At the PET-OMat-S (machine-learned potential) level, Ga2Cu2SeTe3 in C2, no. 5 (-1.2% biaxial strain parallel to (001)) (remark: without LO-TO splitting) shows a top zone-centre optical mode of 213 cm^-1.
At the PET-OMat-S (machine-learned potential) level, Be3HgS2Te2 in R3m, no. 160 (remark: without LO-TO splitting) shows a top zone-centre optical mode of 677 cm^-1.
According to PET-OMAD-S (machine-learned potential), Zn2La2PSbO2 in P4mm, no. 99 (remark: without LO-TO splitting) has a top zone-centre optical mode of 371 cm^-1.
According to SevenNet-0 (machine-learned potential), L12 FeNi3 (remark: without LO-TO splitting) has a top zone-centre optical mode of 293 cm^-1.
At the PET-OMAD-S (machine-learned potential) level, La2Ge2Se in R-3m, no. 166 (8 GPa) (remark: without LO-TO splitting) shows a top zone-centre optical mode of 239 cm^-1.
At the hybrid DFT (HSE06) level, RuLa2Te in R-3m, no. 166 (remark: without LO-TO splitting) shows a top zone-centre optical mode of 151 cm^-1.
At the DFT (r2SCAN) level, In4As3Bi in Amm2, no. 38 (remark: without LO-TO splitting) shows a top zone-centre optical mode of 209 cm^-1.
At the PET-OMAD-S (machine-learned potential) level, Cd3ZnS3Te in R3m (remark: without LO-TO splitting) shows a top zone-centre optical mode of 275 cm^-1.
According to hybrid DFT (HSE06), PdPt6Ti in P4/mmm, no. 123 (remark: without LO-TO splitting) has a top zone-centre optical mode of 203 cm^-1.
At the DFT-PBEsol level, Al9CuMoW in P312, no. 149 (remark: without LO-TO splitting) shows a top zone-centre optical mode of 392 cm^-1.
According to DFT-PBEsol, MgIn2Se4 in I-42m (remark: without LO-TO splitting) has a top zone-centre optical mode of 282 cm^-1.
At the rVV10 level, ordered SrGa0.5Al0.5 in R3m, no. 160 (remark: doubtful: differences from other cells or methods may come from unequal k-meshes, smearings or other settings; without LO-TO splitting) shows a top zone-centre optical mode of 301 cm^-1.